Computed values

Formula & Space group & Theory & Result \\
\hline
hexagonal TaTi$_{2}$N$_{3}$ & #186 & MS1 & DOS within ~0.4 eV of E$_{F}$ 0.467 states/eV per atom \\
NbVSe5 & Pnma & vdW-DF2 & DOS within ~0.4 eV of E$_{F}$ 0.451 states/eV per atom \\
orthorhombic La$_{3}$ZnCdSn$_{2}$ & #44 & AM05 & DOS within ~0.4 eV of E$_{F}$ 0.903 states/eV per atom \\
Zr2TiNb6 & Fmmm & DFT-r2SCAN & DOS within ~0.4 eV of E$_{F}$ 1.389 states/eV per atom; highest Γ-point phonon frequency of the simulation cell 187.3 cm^-1; TiNb$_{2}$–ZrNb$_{2}$ mixing energy (I4/mmm endmembers as reference) 13.73 meV per atom \\
tetragonal ordered La$_{3}$Zn$_{2}$Al$_{0.5}$Ga$_{0.5}$ & #139 & HISS & DOS within ~0.4 eV of E$_{F}$ 0.746 states/eV per atom \\
monoclinic Ta$_{4}$NiIr$_{7}$ & #12 & r2SCAN+rVV10+SOC & DOS within ~0.4 eV of E$_{F}$ 0.528 states/eV per atom \\
Ir2Cu3 & C2/m & DFT-PBEsol & DOS within ~0.4 eV of E$_{F}$ 0.642 states/eV per atom; highest Γ-point phonon frequency of the simulation cell 257.9 cm^-1 \\
tetragonal ordered Ru$_{3}$ZnSi$_{0.5}$Ge$_{1.5}$ & #107 & DFT-r2SCAN & DOS within ~0.4 eV of E$_{F}$ 0.602 states/eV per atom; highest Γ-point phonon frequency of the simulation cell 308.9 cm^-1 \\